[PBEsol] trigonal Au3Ag7Sn (space group P3m1), Sn_i^{×} defect, simulation box of 33 atoms: near-Fermi-level density of states (DOS, window half-width ≈ 0.4 eV) = 0.290 states/eV per atom
[HISS] tetragonal Fe5Co3PdNi (space group P4mm), (110)-oriented surface, 7.6 Å thick film: theoretical bandgap = 0.00 eV